Simulation summary

Q: What does r2SCAN meta-GGA give for barium iridium germanide (BaIr2Ge2) (space group #14)?
A: The energy of formation is -0.70 eV per atom.

Task: estimate the HSE06 hybrid DFT result for strontium neptunium zirconium oxide (Sr2NpZrO6) (space group #12).
Answer: calculated band gap 3.76 eV

Task: estimate the r2SCAN meta-GGA result for Hf5Ni2Pt (space group Ibam).
Answer: reflectance (450 nm) 48 %, reflectance (550 nm) 53 %, reflectance (633 nm) 58 % and reflectance (650 nm) 58 %

Q: What does r2SCAN meta-GGA give for SrGa12O19 (space group P63mc)?
A: The electron density of states mass is 0.28 m_e, the effective density of conduction states at 300 K is 3.8e+18 per cm³, the distance to the next conduction band is 0.29 eV, the hole mass is 2.9 m_e, the hole density of states mass is 3.2 m_e and the effective density of valence states at 300 K is 1.4e+20 per cm³.

Q: What does r2SCAN meta-GGA give for intermetallic Ta4Mo (space group #87)?
A: The quadrupole coupling size (Mo) is 1.11 MHz and the highest NQR line (Mo) is 0.333 MHz.

Task: estimate the r2SCAN+U result for strontium silver manganese oxide (SrAg3Mn4O12) (space group #204).
Answer: density 6.43 g/cm³

Task: estimate the r2SCAN meta-GGA result for lithium strontium technetium nitride (LiSr2TcN4) (space group #11).
Answer: electron mass (at 10° from c) 0.63 m_e, electron mass (along b) 0.74 m_e and electron mass (at 10° from the normal to the bc plane) 1.8 m_e

Task: estimate the r2SCAN+rVV10 result for sodium silver mercury bromide (NaAgHgBr4) (space group #74).
Answer: distance to the next valence band 0.00 eV